Calculated properties

amorphous indium gallium zinc oxide with an atomic ratio of In:Ga:Zn = 5:1:3, O atom (neighbours In at 2.06 Å (which has 6 O), In at 2.07 Å (6 O), In at 2.10 Å (5 O)), no defects, quench #4, broadening = 1 eV, energy calibrated to expt. ZnO peak; r²SCAN with half a core hole (remark: not checked against measurements; a learned potential made the glass); peak cross-section of the O K-edge absorption (1st of 3 peaks) 1.01 Mb; peak cross-section of the O K-edge absorption (2nd of 3 peaks) 1.01 Mb; peak cross-section of the O K-edge absorption (3rd of 3 peaks) 0.37 Mb
amorphous In-Ga-Zn oxide (In:Ga:Zn = 1:1:4), O atom (neighbours Zn at 2.01 Å (which has 4 O), In at 2.15 Å (5 O), In at 2.16 Å (6 O), Zn at 2.18 Å (5 O)), defect-free, quenched sample 2; r²SCAN ΔSCF (remark: not checked against measurements; a learned potential made the glass); core-level O 1s binding-energy shift (relative to its element's mean in the defect-free film) -0.62 eV
the 180° domain wall on (11-20) in wurtzite Al0.833Y0.167N, the armchair inversion boundary, one random arrangement of 240 sites; r²SCAN+rVV10; lattice constant a (of a single domain) 3.226 Å; lattice constant c (of a single domain) 5.073 Å
β-Ga2O3 [C2/m], vacancy of Ga, charge +1, spin 1, on the Ga site with 4 O at a mean 1.84 Å, about C1 symmetry, nucleus: Ga with 6 O at 1.90 to 2.12 Å, 1.97 Å from the atom with the most spin; HSE06 hybrid DFT (remark: a lower, rearranged state exists; the state is in doubt; the isotropic part lacks core polarization); principal ⁶⁹Ga hyperfine value (smallest in size) -40.9 MHz; principal ⁶⁹Ga hyperfine value (middle in size) -41.4 MHz; principal ⁶⁹Ga hyperfine value (largest in size) -42.5 MHz
Co at the Σ19 (331)[1-10] symmetric tilt grain boundary in fcc Cu, one solute atom per 1.11 nm²; DFT (PBEsol) (remark: only its sign in r2SCAN was checked against measurements); Rice-Wang change in the work of separation per solute atom (negative if embrittling) (solute at its most stable site on either fracture surface) 0.02 eV
gaseous MoCl(PMe3)2, name: chlorobis(trimethylphosphine)molybdenum; binary-encounter-Bethe (BEB) theory on Hartree-Fock orbitals with an ωB97M-V threshold (remark: not checked against measurements; Hartree-Fock's electronic state may differ from DFT's); electron-impact ionization rate coefficient (Maxwellian electrons, kT = 2 eV) 2.4e-15 m³/s; electron-impact ionization rate coefficient (Maxwellian electrons, kT = 3 eV) 1.2e-14 m³/s; electron-impact ionization rate coefficient (Maxwellian electrons, kT = 5 eV) 5.8e-14 m³/s; electron-impact ionization rate coefficient (Maxwellian electrons, kT = 10 eV) 2.6e-13 m³/s
oxygen vacancy in amorphous In–Zn–O (In:Zn = 1:5), realization no. 2 of the 150-atom cell; r²SCAN + transition-state theory (remark: a learned potential made the glass; not checked against measurements; a lower path may be missing); log10 of the defect's diffusivity in cm²/s (charge +2, at 100 °C) -23.2; log10 of the defect's diffusivity in cm²/s (charge +2, at 200 °C) -18.4; log10 of the defect's diffusivity in cm²/s (charge +2, at 300 °C) -15.3; log10 of the defect's diffusivity in cm²/s (charge +2, at 400 °C) -13.1
SrAg2Ge2 [#139], J ∥ [010] on (101), single crystal, Fuchs-Sondheimer-type diffuse surfaces with p = 0; r²SCAN + a Boltzmann size-effect model (remark: not checked against measurements; its bulk resistivity comes from a calculation that missed its lab check); square-wire resistivity at 295 K (5 nm wide) 54.8 μΩ cm; square-wire resistivity at 295 K (10 nm wide) 34.9 μΩ cm; square-wire resistivity at 295 K (20 nm wide) 24.8 μΩ cm